Calculated properties

1. isolated neutral Ar–Sb atom pair, ΔE = E_pair − ΣE_atom, lowest electronic state identified: scalar-relativistic ωB97M-V (remark: not checked against measurements) interaction energy (1.2 Å apart) 77.64 eV, interaction energy (1.3 Å apart) 53.73 eV, interaction energy (1.4 Å apart) 37.03 eV, interaction energy (1.5 Å apart) 25.50 eV, interaction energy (1.6 Å apart) 17.63 eV, interaction energy (1.8 Å apart) 8.660 eV
2. isolated neutral F–Br atom pair, ΔE = E_pair − ΣE_atom, lowest electronic state identified: scalar-relativistic r2SCAN (remark: not checked against measurements) interaction energy (1.6 Å apart) -2.259 eV
3. isolated neutral Al–Ir atom pair, ΔE = E_pair − ΣE_atom, lowest electronic state identified: scalar-relativistic CCSD(T) (remark: not checked against measurements; lacks spin-orbit coupling, which matters here) interaction energy (1.5 Å apart) 9.167 eV, interaction energy (1.6 Å apart) 4.528 eV, interaction energy (1.8 Å apart) -0.771 eV, interaction energy (2 Å apart) -2.823 eV
4. isolated neutral Ca–Cu atom pair, ΔE = E_pair − ΣE_atom, lowest electronic state identified: scalar-relativistic LDA (remark: not checked against measurements) interaction energy (0.2 Å apart) 10766.9 eV, interaction energy (0.25 Å apart) 6587.2 eV, interaction energy (0.3 Å apart) 4226.0 eV, interaction energy (0.35 Å apart) 2850.5 eV, interaction energy (0.4 Å apart) 2015.8 eV, interaction energy (0.45 Å apart) 1473.9 eV
5. isolated neutral O–Sr atom pair, ΔE = E_pair − ΣE_atom, lowest electronic state identified: scalar-relativistic MP2 (remark: not checked against measurements) interaction energy (0.15 Å apart) 10077.1 eV, interaction energy (0.2 Å apart) 5885.1 eV, interaction energy (0.25 Å apart) 3779.3 eV, interaction energy (0.3 Å apart) 2495.5 eV, interaction energy (0.35 Å apart) 1700.9 eV, interaction energy (0.4 Å apart) 1196.9 eV
6. isolated neutral Cr–Pb atom pair, ΔE = E_pair − ΣE_atom, lowest electronic state identified: scalar-relativistic PBE0 (remark: not checked against measurements; lacks spin-orbit coupling, which matters here) interaction energy (1 Å apart) 190.6 eV, interaction energy (1.1 Å apart) 127.5 eV, interaction energy (1.2 Å apart) 86.18 eV, interaction energy (1.3 Å apart) 57.81 eV, interaction energy (1.4 Å apart) 38.47 eV, interaction energy (1.5 Å apart) 25.28 eV
7. isolated neutral Ca–Sc atom pair, ΔE = E_pair − ΣE_atom, lowest electronic state identified: scalar-relativistic PBE0 (remark: not checked against measurements) interaction energy (0.2 Å apart) 8118.1 eV, interaction energy (0.25 Å apart) 5182.0 eV, interaction energy (0.3 Å apart) 3410.9 eV, interaction energy (0.35 Å apart) 2337.4 eV, interaction energy (0.4 Å apart) 1651.5 eV, interaction energy (0.45 Å apart) 1198.4 eV
8. isolated neutral Ti–Pb atom pair, ΔE = E_pair − ΣE_atom, lowest electronic state identified: scalar-relativistic r2SCAN (remark: not checked against measurements; r2SCAN's free Ti atom has a configuration that isn't the lowest in CCSD(T); lacks spin-orbit coupling, which matters here) interaction energy (1 Å apart) 191.0 eV, interaction energy (1.1 Å apart) 127.5 eV, interaction energy (1.2 Å apart) 85.97 eV, interaction energy (1.3 Å apart) 58.11 eV, interaction energy (1.4 Å apart) 39.16 eV, interaction energy (1.5 Å apart) 25.89 eV
9. an isolated pair of neutral Cl and V atoms, lowest electronic state found, relative to the separate atoms: scalar-relativistic Hartree-Fock (remark: not checked against measurements) interaction energy (0.2 Å apart) 7574.5 eV, interaction energy (0.25 Å apart) 4864.9 eV, interaction energy (0.3 Å apart) 3200.8 eV, interaction energy (0.35 Å apart) 2182.8 eV, interaction energy (0.4 Å apart) 1547.2 eV, interaction energy (0.45 Å apart) 1125.3 eV
10. an isolated pair of neutral Cr and Tc atoms, lowest electronic state found, relative to the separate atoms: scalar-relativistic Hartree-Fock (remark: not checked against measurements) interaction energy (0.6 Å apart) 963.9 eV, interaction energy (0.7 Å apart) 531.8 eV, interaction energy (0.8 Å apart) 296.3 eV, interaction energy (0.9 Å apart) 171.4 eV, interaction energy (1 Å apart) 102.6 eV, interaction energy (1.1 Å apart) 63.28 eV
11. an isolated pair of neutral N and Cs atoms, lowest electronic state found, relative to the separate atoms: scalar-relativistic r2SCAN (remark: not checked against measurements) interaction energy (1.8 Å apart) 0.649 eV, interaction energy (2 Å apart) -0.289 eV, interaction energy (2.2 Å apart) -1.035 eV
12. isolated neutral Zn–Ag atom pair, ΔE = E_pair − ΣE_atom, lowest electronic state identified: scalar-relativistic r2SCAN (remark: not checked against measurements) interaction energy (2.2 Å apart) -0.357 eV, interaction energy (2.4 Å apart) -0.628 eV
13. an isolated pair of neutral Cu and Xe atoms, lowest electronic state found, relative to the separate atoms: scalar-relativistic ωB97M-V (remark: not checked against measurements) interaction energy (0.7 Å apart) 735.2 eV, interaction energy (0.8 Å apart) 445.0 eV, interaction energy (0.9 Å apart) 269.7 eV, interaction energy (1 Å apart) 165.6 eV, interaction energy (1.1 Å apart) 103.9 eV, interaction energy (1.2 Å apart) 66.65 eV
14. isolated neutral Na–Mn atom pair, ΔE = E_pair − ΣE_atom, lowest electronic state identified: scalar-relativistic Hartree-Fock (remark: not checked against measurements) interaction energy (0.45 Å apart) 780.4 eV, interaction energy (0.5 Å apart) 565.8 eV, interaction energy (0.6 Å apart) 323.1 eV, interaction energy (0.7 Å apart) 203.8 eV, interaction energy (0.8 Å apart) 136.3 eV, interaction energy (0.9 Å apart) 91.57 eV
15. an isolated pair of neutral Ne and Sc atoms, lowest electronic state found, relative to the separate atoms: scalar-relativistic LDA (remark: not checked against measurements) interaction energy (0.9 Å apart) 67.62 eV, interaction energy (1 Å apart) 45.51 eV, interaction energy (1.1 Å apart) 30.26 eV, interaction energy (1.2 Å apart) 19.62 eV, interaction energy (1.3 Å apart) 12.43 eV, interaction energy (1.4 Å apart) 7.715 eV
16. isolated neutral Ti–Re atom pair, ΔE = E_pair − ΣE_atom, lowest electronic state identified: scalar-relativistic PBE0 (remark: not checked against measurements; lacks spin-orbit coupling, which matters here) interaction energy (1 Å apart) 125.5 eV, interaction energy (1.1 Å apart) 73.38 eV, interaction energy (1.2 Å apart) 41.73 eV, interaction energy (1.3 Å apart) 22.38 eV, interaction energy (1.4 Å apart) 10.82 eV, interaction energy (1.5 Å apart) 4.247 eV
17. isolated neutral Ar–Pt atom pair, ΔE = E_pair − ΣE_atom, lowest electronic state identified: scalar-relativistic r2SCAN (remark: not checked against measurements; lacks spin-orbit coupling, which matters here) interaction energy (1 Å apart) 141.5 eV, interaction energy (1.1 Å apart) 89.24 eV, interaction energy (1.2 Å apart) 56.84 eV, interaction energy (1.3 Å apart) 36.14 eV, interaction energy (1.4 Å apart) 22.70 eV, interaction energy (1.5 Å apart) 13.97 eV
18. an isolated pair of neutral Mn and Pt atoms, lowest electronic state found, relative to the separate atoms: scalar-relativistic r2SCAN (remark: not checked against measurements; lacks spin-orbit coupling, which matters here) interaction energy (1.6 Å apart) 4.887 eV, interaction energy (1.8 Å apart) -0.895 eV, interaction energy (2 Å apart) -2.965 eV
19. isolated neutral P–Ar atom pair, ΔE = E_pair − ΣE_atom, lowest electronic state identified: scalar-relativistic PBE0 (remark: not checked against measurements) interaction energy (0.45 Å apart) 902.6 eV, interaction energy (0.5 Å apart) 673.4 eV, interaction energy (0.6 Å apart) 404.4 eV, interaction energy (0.7 Å apart) 263.6 eV, interaction energy (0.8 Å apart) 180.8 eV, interaction energy (0.9 Å apart) 124.2 eV
20. isolated neutral La–Hf atom pair, ΔE = E_pair − ΣE_atom, lowest electronic state identified: scalar-relativistic ωB97M-V (remark: not checked against measurements) interaction energy (0.9 Å apart) 475.6 eV, interaction energy (1 Å apart) 300.7 eV
21. isolated neutral S–Ge atom pair, ΔE = E_pair − ΣE_atom, lowest electronic state identified: scalar-relativistic MP2 (remark: not checked against measurements) interaction energy (0.5 Å apart) 1012.6 eV, interaction energy (0.6 Å apart) 559.7 eV, interaction energy (0.7 Å apart) 316.3 eV, interaction energy (0.8 Å apart) 190.1 eV, interaction energy (0.9 Å apart) 120.0 eV, interaction energy (1 Å apart) 77.56 eV
22. isolated neutral Sc–Ag atom pair, ΔE = E_pair − ΣE_atom, lowest electronic state identified: scalar-relativistic Hartree-Fock (remark: not checked against measurements) interaction energy (0.25 Å apart) 10185.2 eV, interaction energy (0.3 Å apart) 6741.0 eV, interaction energy (0.35 Å apart) 4529.6 eV, interaction energy (0.4 Å apart) 3174.3 eV, interaction energy (0.45 Å apart) 2294.5 eV, interaction energy (0.5 Å apart) 1700.5 eV
23. isolated neutral F–Al atom pair, ΔE = E_pair − ΣE_atom, lowest electronic state identified: scalar-relativistic MP2 (remark: not checked against measurements) interaction energy (0.35 Å apart) 815.5 eV, interaction energy (0.4 Å apart) 573.7 eV, interaction energy (0.45 Å apart) 415.1 eV, interaction energy (0.5 Å apart) 309.0 eV, interaction energy (0.6 Å apart) 185.9 eV, interaction energy (0.7 Å apart) 122.7 eV
24. isolated neutral Ti–Rh atom pair, ΔE = E_pair − ΣE_atom, lowest electronic state identified: scalar-relativistic Hartree-Fock (remark: not checked against measurements) interaction energy (0.6 Å apart) 958.8 eV, interaction energy (0.7 Å apart) 536.3 eV, interaction energy (0.8 Å apart) 303.6 eV, interaction energy (0.9 Å apart) 178.0 eV, interaction energy (1 Å apart) 107.3 eV, interaction energy (1.1 Å apart) 65.65 eV
25. isolated neutral Mg–Kr atom pair, ΔE = E_pair − ΣE_atom, lowest electronic state identified: scalar-relativistic Hartree-Fock (remark: not checked against measurements) interaction energy (3 Å apart) 0.471 eV, interaction energy (3.25 Å apart) 0.293 eV, interaction energy (3.5 Å apart) 0.179 eV, interaction energy (3.75 Å apart) 0.107 eV
26. an isolated pair of neutral Ar and Sr atoms, lowest electronic state found, relative to the separate atoms: scalar-relativistic r2SCAN (remark: not checked against measurements) interaction energy (2 Å apart) 4.680 eV, interaction energy (2.2 Å apart) 2.360 eV, interaction energy (2.4 Å apart) 1.224 eV, interaction energy (2.6 Å apart) 0.677 eV, interaction energy (2.8 Å apart) 0.409 eV, interaction energy (3 Å apart) 0.269 eV
27. isolated neutral H–Co atom pair, ΔE = E_pair − ΣE_atom, lowest electronic state identified: scalar-relativistic ωB97M-V (remark: not checked against measurements) interaction energy (1.2 Å apart) -1.326 eV
28. isolated neutral Kr–In atom pair, ΔE = E_pair − ΣE_atom, lowest electronic state identified: scalar-relativistic LDA (remark: not checked against measurements) interaction energy (0.7 Å apart) 880.8 eV, interaction energy (0.8 Å apart) 538.3 eV, interaction energy (0.9 Å apart) 330.3 eV, interaction energy (1 Å apart) 208.0 eV, interaction energy (1.1 Å apart) 135.3 eV, interaction energy (1.2 Å apart) 90.45 eV
29. isolated neutral Y–In atom pair, ΔE = E_pair − ΣE_atom, lowest electronic state identified: scalar-relativistic r2SCAN (remark: not checked against measurements) interaction energy (1.3 Å apart) 67.95 eV, interaction energy (1.4 Å apart) 46.77 eV, interaction energy (1.5 Å apart) 32.20 eV, interaction energy (1.6 Å apart) 22.14 eV, interaction energy (1.8 Å apart) 10.37 eV, interaction energy (2 Å apart) 4.440 eV
30. isolated neutral He–Kr atom pair, ΔE = E_pair − ΣE_atom, lowest electronic state identified: scalar-relativistic MP2 (remark: the same calculation in r2SCAN missed its lab check on noble gases' repulsion below 80 eV) interaction energy (1.4 Å apart) 7.477 eV, interaction energy (1.5 Å apart) 5.401 eV, interaction energy (1.6 Å apart) 3.872 eV, interaction energy (1.8 Å apart) 1.948 eV, interaction energy (2 Å apart) 0.954 eV, interaction energy (2.2 Å apart) 0.453 eV
31. isolated neutral B–Cu atom pair, ΔE = E_pair − ΣE_atom, lowest electronic state identified: scalar-relativistic MP2 (remark: not checked against measurements) interaction energy (0.1 Å apart) 10241.9 eV, interaction energy (0.125 Å apart) 7126.0 eV, interaction energy (0.15 Å apart) 5176.2 eV, interaction energy (0.2 Å apart) 2945.4 eV, interaction energy (0.25 Å apart) 1806.9 eV, interaction energy (0.3 Å apart) 1182.8 eV
32. an isolated pair of neutral Fe and Rb atoms, lowest electronic state found, relative to the separate atoms: scalar-relativistic MP2 (remark: not checked against measurements; far from CCSD(T), as second order isn't enough) interaction energy (1.3 Å apart) 26.10 eV, interaction energy (1.4 Å apart) 16.54 eV